{"compound": "amorphous indium gallium oxide with an atomic In:Ga ratio of 2:1", "system": "O atom (bonded to 3 In at 2.06 to 2.12 Å), pristine structure from quench run 7", "method": "r2SCAN", "remark": "such values missed their lab check; a learned potential made the glass", "C_Q(¹⁷O) [MHz]": 5.75, "quadrupolar asymmetry parameter ηQ": 0.45}
{"compound": "amorphous In-Ga-Zn oxide (In:Ga:Zn = 3:2:1)", "system": "O atom (bonded to 2 In and 2 Ga; 3.95 Å from the defect) at an O vacancy holding two H (charge +2; as one H on metal and a hydroxyl; the missing O was bonded to 2 In and 1 Ga; nearest metals In at 2.0 Å, In at 2.1 Å, Ga at 2.8 Å, Ga at 3.0 Å and Ga at 3.4 Å)", "method": "HSE06 on r2SCAN geometries", "remark": "such values missed their lab check; a learned potential made the glass", "C_Q(¹⁷O) [MHz]": -2.19}
{"compound": "a-InGaZnO (In:Ga:Zn = 2:1:3)", "system": "O atom (bonded to 1 In, 1 Ga and 1 Zn at 1.84 to 2.08 Å), pristine structure from quench run 5", "method": "r2SCAN", "remark": "such values missed their lab check; a learned potential made the glass", "C_Q(¹⁷O) [MHz]": 4.86, "quadrupolar asymmetry parameter ηQ": 0.38}
{"compound": "amorphous gallium zinc oxide with an atomic Ga:Zn ratio of 5:1", "system": "O atom (bonded to 2 Ga and 1 Zn; 3.70 Å from the defect) at an O vacancy with one H 3.9 Å away (charge -1; as H on metal; the missing O was bonded to 2 Ga and 2 Zn; the metals nearest to the vacant site are Ga at 1.4 Å, Ga at 1.7 Å, Ga at 2.1 Å, Ga at 3.0 Å and Ga at 3.6 Å)", "method": "LAK on r2SCAN geometries", "remark": "such values missed their lab check; a learned potential made the glass; metals trap two of the electrons", "C_Q(¹⁷O) [MHz]": 5.41}
{"compound": "amorphous In-Ga-Zn oxide (In:Ga:Zn = 3:1:1)", "system": "O atom (bonded to 2 In and 1 Ga; to 3 In and 1 Ga without the defect; 3.05 Å from the defect) at an O vacancy holding one H (charge +1; as H on metal; the missing O was bonded to 1 In and 2 Ga; nearest metals Ga at 1.9 Å, Ga at 2.2 Å, In at 2.8 Å, In at 3.4 Å and In at 3.5 Å)", "method": "HSE06 on r2SCAN geometries", "remark": "such values missed their lab check; a learned potential made the glass", "C_Q(¹⁷O) [MHz]": 4.00}
{"compound": "glassy Ga2O3", "system": "O atom (bonded to 3 Ga; 3.49 Å from the defect) (the lower in coupling of 2 such) at interstitial H (charge -1; as H on metal; nearest metals Ga at 1.7 Å, Ga at 1.9 Å, Ga at 2.8 Å, Ga at 3.2 Å and Ga at 3.3 Å)", "method": "LAK on r2SCAN geometries", "remark": "such values missed their lab check; a learned potential made the glass; usually not the lowest form at this charge", "C_Q(¹⁷O) [MHz]": 3.71}
{"compound": "amorphous indium gallium oxide with an atomic In:Ga ratio of 1:2", "system": "O atom (bonded to 2 In and 2 Ga at 1.91 to 2.58 Å), pristine structure from quench run 4", "method": "r2SCAN", "remark": "such values missed their lab check; a learned potential made the glass", "C_Q(¹⁷O) [MHz]": 3.10, "quadrupolar asymmetry parameter ηQ": 0.05}
{"compound": "amorphous indium gallium oxide with an atomic In:Ga ratio of 3:1", "system": "O atom (bonded to 3 In; 2.70 Å from the defect) at an O vacancy holding one H (charge -1; as H on metal; the missing O was bonded to 4 In; nearest metals In at 1.7 Å, In at 2.3 Å, In at 2.4 Å, In at 2.7 Å and In at 3.2 Å)", "method": "HSE06 on r2SCAN geometries", "remark": "such values missed their lab check; a learned potential made the glass; it may ionize in a larger cell; metals trap two of the electrons, and in HSE06 such forms are almost never as stable as charge +1", "C_Q(¹⁷O) [MHz]": 4.88}